When N-site C in As3NSn2Zn2 (C2) is calculated with r2SCAN with HSE06 band edges, the acceptor level (0/-) above Ev is 0.01 eV and the acceptor level (0/-) below Ec is 0.27 eV.
When the H interstitial in O9V2Zn4 (P21) (growth conditions giving the lowest defect formation energy) is calculated with r2SCAN with HSE06 band edges, the formation energy (EF = Eg/2) is 0.03 eV.
We ran hybrid DFT (HSE06) on GaIrS(011) (Pmn21) (terminated by a half layer of S over Ga and Ir, from the bulk band edges) and found that its IP is 6.01 eV.
When the H interstitial next to an O-on-N antisite in sinoite (N2OSi2) is calculated with DFT (r2SCAN) (remark: the host may rearrange around O_N–H_i(-2)), the transition level (0/2-) above Ev is 5.07 eV.
We ran r2SCAN with HSE06 band edges on F on Se's site in FeSe2 (Pa-3) and found that its donor level (+/0) above Ev is 1.23 eV and its donor level (+/0) below Ec is 0.35 eV.
We ran DFT (r2SCAN) on C15 Laves phase BaPd2(111) (terminated by a half layer of Pd over Ba) and found that its vacuum work function is 2.17 eV.
When the (100) surface of Co2NbGa (Fm-3m) (ending in NbGa over 2 Co) is calculated with DFT (r2SCAN), the vacuum work function is 4.09 eV.
We ran hybrid DFT (HSE06) on O-site F in BNaO8S2 (P2/c) (4g (0.16, 0.15, 0.99)) and found that its transition level (+/-) above Ev is 4.00 eV and its transition level (+/-) below Ec is 4.24 eV.
When the (100) surface of half-Heusler HfPdSn (F-43m) (ending in HfSn over Pd) is calculated with DFT (r2SCAN), the vacuum work function is 3.86 eV.
When N-site P in CCaN2 (R-3m) is calculated with r2SCAN with HSE06 band edges (remark: further charges may be stable), the donor level (+/0) above Ev is 0.89 eV and the donor level (+/0) below Ec is 3.93 eV.
We ran r2SCAN with HSE06 band edges on Al-site Er in wurtzite AlN and found that its 300 K emission peak width (FWHM) for capture of a CBM electron by the +1 charge state is 0.53 eV.
When an O-site vacancy in CaHfO5Si (C2/c) (at (0, 0.09, 0.25), Wyckoff 4e, for the growth condition that minimizes the defect's E_f) is calculated with r2SCAN with HSE06 band edges (remark: further charges may be stable), the E_form at the VBM (q = +2) is -6.50 eV, the E_form at the VBM (q = +1) is -2.48 eV, the E_form at the VBM (q = 0) is 2.66 eV, the E_form at the VBM (q = -1) is 8.70 eV and the E_form at the VBM (q = -2) is 14.83 eV.